Computed values

DFT-LDA predicts that MgCuInS₃ [Cm] has a formation enthalpy of -0.9 eV per atom.
r²SCAN gives TaW₃CN₃ [Pmm2] a formation enthalpy of -0.5 eV per atom.
mBEEF predicts that ordered Al₀.₅Ga₀.₅Pt [I4/mmm] has a formation enthalpy of -0.8 eV per atom.
vdW-DF-cx gives MnPtO3 [R-3] (remark: doubtful: it includes the strain energy of another functional's geometry) a formation enthalpy of -1.0 eV per atom.